Na₂Ba₂UO₂S₄ (P1̄), Nb_U center
functional: HSE06
(−/+) defect level above the top of the valence band: 1.18 eV
(−/+) defect level below the bottom of the conduction band: 1.38 eV

(110) CdBeTe₂ surface (Pmc2₁), CdBeTe-terminated, with Te beneath, from the bulk band edges
functional: r2SCAN+rVV10
E_vac − E_CBM: 3.35 eV

monoclinic HfO₂ (P2₁/c), (V_O–Sr_Hf) defect complex
functional: r2SCAN
lowest calculated energy vs. the NN pair (charge 0, separation 4.87 Å): 1.36 eV
lowest calculated energy vs. the NN pair (charge 0, separation 4.98 Å): 1.31 eV

CuGa₃As₂Se₂ (P4̄m2), Ga_Cu center, in the growth that favours it most
functional: r2SCAN with HSE06 band edges
remark: further charges may be stable
energy of defect formation with the Fermi level at the gap centre: 0.75 eV

Mg4VO5 (I4/m), (310) surface, ending in Mg4VO5 over Mg4VO5
functional: r2SCAN+U
depth of empty surface states below the conduction band minimum: 1.33 eV
direction-averaged surface stress (tensile positive): 3.2 N/m

FeScO2Br2 (Pmm2)
functional: r2SCAN+U+rVV10
magnetic moment per atom: 0.00 μ_B/atom

orthorhombic Sb₂Se₃, C_Sb center, site 4c at 0.36 0.25 0.96
functional: r2SCAN+rVV10 with HSE06 band edges
number of unpaired spins in charge state +1: 0.00
number of unpaired spins in charge state 0: 1
number of unpaired spins in charge state -1: 0.00

La₃CoWO₆S₃ (P6₃/m), V_W center
functional: r2SCAN with HSE06 band edges
(6−/5−) defect level above the top of the valence band: 1.17 eV
(6−/5−) defect level below the bottom of the conduction band: 0.80 eV

Ca₂Zr₃O₈ (C2/m), Li_Ca center
functional: r2SCAN with HSE06 band edges
remark: further charges may be stable
PL FWHM (300 K, electron capture, initial charge 0): 0.73 eV

LaSb₅O₁₂ (R3̄m), S_O center, site 18h at 0.13 0.87 0.72
functional: r2SCAN with HSE06 band edges
remark: further charges may be stable
(0/4+) defect level above the top of the valence band: 1.27 eV
(0/4+) defect level below the bottom of the conduction band: 3.43 eV

Sc4SbS3 (P63/mmc), (10-11) surface, ending in Sb (out of ScSb) over Sc, Sc, S, S, ScS, ScSb, S, Sc (out of ScSb) and Sc
functional: r2SCAN
work function Φ: 3.69 eV

(010) SrIrSi₂ surface (Cmcm), Sr-terminated, with Ir beneath
functional: r2SCAN
work function Φ: 2.11 eV

4H-SiC, Si_C center
functional: HSE06
(0/+) defect level above the top of the valence band: 0.30 eV
(0/+) defect level below the bottom of the conduction band: 2.84 eV

BaSbO(BO3) (Pnma), Sn on Sb's site
functional: r2SCAN with HSE06 band edges
remark: further charges may be stable
PL FWHM (300 K, electron capture, initial charge 0): 0.71 eV

β-InSe (P6₃/mmc), O_Se center, in the growth that favours it most
functional: r2SCAN+rVV10 with HSE06 band edges
energy of defect formation with the Fermi level at the gap centre: 0.86 eV

2H-WTe₂, Nb_W center, in the growth that favours it most
functional: r2SCAN+rVV10 with HSE06 band edges
remark: further charges may be stable
formation energy in the 0 charge state with the Fermi level at the valence band maximum: 0.41 eV
formation energy in the -1 charge state with the Fermi level at the valence band maximum: 0.48 eV